Computed values

Calculations on tetragonal Rb$_{3}$TeF$_{7}$ (P4/mbm, tetragonal) with r2SCAN meta-GGA yield a mean Bader charge on rubidium atoms of 0.91 e, a mean Bader charge on tellurium atoms of 2.72 e and a mean Bader charge on fluorine atoms of -0.78 e. Calculations on AgTiWO6 (C2/c) with r2SCAN meta-GGA yield a mean Bader charge on silver atoms of 1.16 e, a mean Bader charge on titanium atoms of 2.33 e, a mean Bader charge on tungsten atoms of 3.12 e and a mean Bader charge on oxygen atoms of -1.10 e. With r2SCAN meta-GGA, we obtain for monoclinic Pt$_{5}$B (P2$_{1}$/c, monoclinic) a mean Bader charge on platinum atoms of -0.12 e and a mean Bader charge on boron atoms of 0.62 e. Calculations on orthorhombic Hg$_{2}$InBr (Cmcm, orthorhombic) with r2SCAN+rVV10 yield a mean Bader charge on mercury atoms of -0.03 e, a mean Bader charge on indium atoms of 0.73 e and a mean Bader charge on bromine atoms of -0.67 e. With r2SCAN meta-GGA, we obtain for tetragonal AgZn$_{2}$AlS$_{4}$ (I$\bar{4}$2m, tetragonal) a mean Bader charge on silver atoms of 0.41 e, a mean Bader charge on zinc atoms of 0.98 e, a mean Bader charge on aluminum atoms of 2.35 e and a mean Bader charge on sulfur atoms of -1.18 e. Calculations on Pd15CuIn4 (P4/mmm) with r2SCAN meta-GGA yield a mean Bader charge on palladium atoms of -0.25 e, a mean Bader charge on copper atoms of 0.31 e and a mean Bader charge on indium atoms of 0.85 e. Calculations on orthorhombic Cs$_{2}$Te$_{5}$ (Cmcm, orthorhombic) with r2SCAN+rVV10 yield a mean Bader charge on cesium atoms of 0.77 e and a mean Bader charge on tellurium atoms of -0.31 e. Calculations on tetragonal Y$_{5}$AgS$_{8}$ (I$\bar{4}$, tetragonal) with r2SCAN meta-GGA yield a mean Bader charge on silver atoms of 0.50 e, a mean Bader charge on yttrium atoms of 2.02 e and a mean Bader charge on sulfur atoms of -1.33 e.